Computed values

gas-phase ion-pair formation e⁻ + MeN=CH2 → CH3NCH⁺ + H⁻ + e⁻, parent molecule: N-methylmethanimine
functional: B2GP-PLYP-D3(BJ)//ωB97X-D3(BJ)
remark: not checked against measurements
thermodynamic threshold (T = 0 K): 9.70 eV

the gas-phase dissociative electron attachment e⁻ + WOCl4(C2H4) → WCl4(C2H4) + O⁻
functional: r²SCAN-D4//ωB97X-D3(BJ)
remark: not checked against measurements; a ground state's spin is unsure
thermodynamic threshold (T = 0 K): 4.41 eV

the gas-phase dissociative ionization e⁻ + GaCl2(NMe2) → GaCl2 + NMe2⁺ + 2 e⁻
functional: B2GP-PLYP-D3(BJ)//ωB97X-D3(BJ)
remark: not checked against measurements; a ground state's spin is unsure; the ion is taken intact, though it has a lower isomer
thermodynamic threshold (T = 0 K): 12.05 eV

gas-phase dissociative electron attachment e⁻ + Zn(MeCp)2 → Zn(MeCp) + MeCp⁻
functional: r²SCAN-D4//ωB97X-D3(BJ)
remark: not checked against measurements
thermodynamic threshold (T = 0 K): 0.85 eV

gas-phase dissociative electron attachment e⁻ + Ir(CNMe) → Ir + CNMe⁻ (as loosely held pieces), CNMe: methyl isocyanide
functional: PBE0-D3(BJ)//ωB97X-D3(BJ)
remark: not checked against measurements
thermodynamic threshold (T = 0 K): 3.16 eV

the gas-phase dissociative electron attachment e⁻ + Ti(vinyl)4 → Ti(vinyl)3 + C2H3⁻
functional: ωB97M-V//ωB97X-D3(BJ)
remark: not checked against measurements
thermodynamic threshold (T = 0 K): 1.81 eV

the gas-phase dissociative electron attachment e⁻ + MnCpF → MnCp + F⁻
functional: PBE0-D3(BJ)//ωB97X-D3(BJ)
remark: not checked against measurements
thermodynamic threshold (T = 0 K): 2.10 eV

electron-impact ion-pair formation of Au⁺ and F⁻ from gas-phase AuF
functional: B2GP-PLYP-D3(BJ)//ωB97X-D3(BJ)
remark: not checked against measurements
thermodynamic threshold (T = 0 K): 8.79 eV

the gas-phase dissociative electron attachment e⁻ + Te(SMe)2 → Te(SMe)⁻ + SMe
functional: B2GP-PLYP-D3(BJ)//ωB97X-D3(BJ)
remark: not checked against measurements
thermodynamic threshold (T = 0 K): 0.23 eV

MoO2Br⁻ formation by electron attachment to gas-phase MoO2ClBr with loss of a neutral chlorine atom
functional: PBE0-D3(BJ)//ωB97X-D3(BJ)
remark: not checked against measurements; a ground state's spin is unsure
thermodynamic threshold (T = 0 K): 1.66 eV

gas-phase ion-pair formation e⁻ + BMe2(NSi2H6) → BMe2⁺ + NSi2H6⁻ + e⁻
functional: PBE0-D3(BJ)//ωB97X-D3(BJ)
remark: not checked against measurements
thermodynamic threshold (T = 0 K): 8.81 eV

the gas-phase dissociative electron attachment e⁻ + BH3(AsH3) → BH2(AsH3)⁻ (rearranged) + H
functional: ωB97M-V//ωB97X-D3(BJ)
remark: not checked against measurements
thermodynamic threshold (T = 0 K): 0.54 eV